Ga2GeLi2S6(111) surface (Fdd2) by r2SCAN meta-GGA → surface energy per unit area 0.38 J/m2
Zr3As (Cmcm) by r2SCAN meta-GGA → shear modulus 53 GPa, Young's modulus E 138 GPa
Al2CdP4Si (Pmn21), Na replacing Cd by r2SCAN+rVV10, against HSE06's band edges → donor depth below Ec 1.88 eV, acceptor ionization energy ΔEA from the valence band edge 0.54 eV, depth of the defect's deepest level from the nearer band edge 0.54 eV
CaSnSe2 (I41/amd), start: HSE06 by GW (G₀W₀@HSE06) → theoretical Eg 1.19 eV